First-principles data

r2SCAN on HSE06 geometries run on anatase TiO2, N_O–N_O, charge +1, spin 1/2, about Cs symmetry, nucleus: Ti with 4 O at 1.88 to 1.93 Å and 2 N at 1.93 to 2.09 Å, 2.09 Å from the atom with the most spin (remark: hardly checked against measurements for such a metal; this charge is never the stable one; the orbital term is left out, and may be large; in a test radical the isotropic part was over 25% off the all-electron value) finished: A_dip(⁴⁷Ti) (A∥ = A_iso + 2A_dip) = 0.94 MHz
r2SCAN on HSE06 geometries run on MgO, N_O–Ti_Mg, charge -1, spin 1, about C2 symmetry, nucleus: Ti with 1 N at 2.08 Å and 5 O at 2.19 to 2.20 Å, part of the defect and with the most spin (remark: transition-metal guests' couplings missed their lab check; the orbital term is left out, and may be large; in a test radical the isotropic part was over 25% off the all-electron value) finished: A_dip(⁴⁷Ti) (A∥ = A_iso + 2A_dip) = -5.65 MHz